Simulation summary

Calculations on La2ScRh3Ge4 (space group P-4m2) with r2SCAN yield an average volume of lanthanum atoms by Bader partitioning of 21.6 Å³, an average volume of scandium atoms by Bader partitioning of 11.6 Å³, an average volume of rhodium atoms by Bader partitioning of 21.6 Å³ and an average volume of germanium atoms by Bader partitioning of 19.5 Å³.

Calculations on monoclinic OsNa3O4 (space group P2/c, No. 13) with r2SCAN yield a hole effective mass along c of 3.0 m_e, a hole effective mass along the b axis of 22 m_e and a hole effective mass perpendicular to the bc plane of 23 m_e.

Calculations on rhombohedral BiAg2TeO6 (space group R-3, No. 148) with r2SCAN yield a μ_Ag of 0.08 Bohr magnetons, a μ_Bi of 0.04 Bohr magnetons and a μ_O of 0.08 Bohr magnetons.

With r2SCAN+U, we obtain for tetragonal WYBa2O6 (space group P42/m, No. 84) a G of 67.9 GPa, an E-modulus of 176 GPa, a Poisson's ratio of 0.30, a volumetric mass density of 7.15 g/cm^3, a hydrostatic bulk modulus of 144 GPa and an A_U of 0.55.

Calculations on Ir-193 Mossbauer data on orthorhombic IrRu4La2B4 (space group Fmmm, No. 69) with r2SCAN yield a chemical isomer shift of Ir relative to iridium metal of 0.51 mm/s.

With r2SCAN + spin-orbit coupling, we obtain for C18H14AuCl2PS (space group P-1) an energy separation of the spin-split valence bands of 0.00 meV, an α (VB spin splitting) of 0.00 eV Å, a conduction-band spin splitting of 0.00 meV and a conduction-band spin-splitting constant α of 0.00 eV Å.

With r2SCAN, we obtain for rhombohedral Zr2AsP (space group R3m, No. 160) a mean imaginary part of the interband dielectric function from 800 to 2500 nm of 36.

With r2SCAN, we obtain for tetragonal AuLi2PS4 (space group I-4, No. 82) a convex hull distance ΔE_hull of 85 meV atom⁻¹, an atomisation energy per atom of 3.44 eV atom⁻¹, a volumetric mass density of 3.83 g/cm^3 and a formation energy with SOC of -0.713 eV atom⁻¹.

With r2SCAN, we obtain for tetragonal Cu4Pt (space group I4/m, No. 87) a Fermi-level DOS projected onto Pt 5d orbitals (per eV per Pt atom) of 0.30 and a Fermi-level DOS projected onto Cu 3d orbitals (per eV per Cu atom) of 0.12.

Calculations on orthorhombic Ga4Ir2YLa (space group Amm2, No. 38) with r2SCAN (remark: elastically unstable) yield a volumetric mass density of 9.56 g/cm^3.

Calculations on orthorhombic SnSbO2Br (space group Cmcm, No. 63) with r2SCAN shifted to the HSE06 gap yield an index of refraction along a at a wavelength of 589 nm of 2.64, a refractive index along the b axis at 589 nm of 2.52 and a RI at 589 nm (along c) of 2.67.

Calculations on tetragonal Pd3Hf2Sc (space group P4/mmm, No. 123) with r2SCAN yield a C11 of 146 GPa, a C12 of 111 GPa, a C13 of 107 GPa, a C33 of 164 GPa, a C44 of 41.1 GPa and a C66 of 44.4 GPa.

With r2SCAN+rVV10, we obtain for rhombohedral Bi2Ag3Fr3 (space group R-3m, No. 166) a m_e* of 0.21 m_e.

Calculations on NiRhGaAl (space group Pmmm) with r2SCAN yield a reflectance at 450 nm of 47 %, a reflectance at 550 nm of 46 %, a reflectance at 633 nm of 50 % and a reflectance at 650 nm of 50 %.

Calculations on triclinic Be4K10O9 (space group P-1, No. 2) with r2SCAN yield a m_e* of 0.48 m_e.

Calculations on monoclinic Pd3Ni8Fe (space group Pm, No. 6) with r2SCAN yield a Fermi-level DOS projected onto Fe 3d orbitals (per eV per Fe atom) of 0.48, a Fermi-level DOS projected onto Ni 3d orbitals (per eV per Ni atom) of 0.99 and a Fermi-level DOS projected onto Pd 4d orbitals (per eV per Pd atom) of 0.46.